In<sub>2</sub>AsSb in C222, -0.5% uniaxial strain along [100] by GGA-PBE → distance from indium to the furthest atom in its first coordination sphere 3.168 angstrom, strain averaged over the two transverse directions 0.131 %
ReSSe in P-6m2 by r2SCAN+rVV10 (remark: doubtful: it includes the strain energy of another functional's geometry) → formation energy from the elements -0.24 eV atom⁻¹
GeSi<sub>3</sub>O<sub>8</sub> in P2/m, +2% biaxial strain in the (001) plane, other dimensions held by GW (G0W0 from PBE) → calculated energy gap 5.36 eV
NbTi<sub>2</sub>Ge<sub>6</sub> in C222, -3% biaxial strain in the (010) plane by TPSS → V/N 15.2 Å³ per atom
GeSc<sub>4</sub>Te<sub>7</sub> in P-3m1 by rev-vdW-DF2 → V/N 29.2 Å³ per atom
Rh2O3(II)-type indium oxide, +4.5% shear strain between [010] and [100] by BLYP → calculated energy gap 0.71 eV [experiment: unstrained In2O3 (cubic bixbyite, Ia-3): optical gap = 3.75 eV]
Cu<sub>2</sub>Hg in P-3m1 by GGA-PBEsol (remark: doubtful) → mean carrier speed at the Fermi energy 10.10 10⁵ m/s
BiSbS<sub>3</sub>, 2D sheet by GGA-PBE → ionization energy 6.00 eV
NiPdSi<sub>2</sub> in P2<sub>1</sub>/m by SevenNet-l3i5 (machine-learned potential) → K<sub>0</sub> 156 GPa
ScYN<sub>2</sub> in P4/mmm by optB86b-vdW → V/N 13.0 Å³ per atom
AlScYN<sub>3</sub> in P3m1, +1% biaxial strain in the (0001) plane by MACE-MPA-0 (machine-learned potential) → V/N 11.7 Å³ per atom
face-centered cubic palladium by GGA-PBE → N(E) within ~0.2 eV of E<sub>F</sub> 2.265 states/eV per atom, mean carrier speed at the Fermi energy 2.768 10⁵ m/s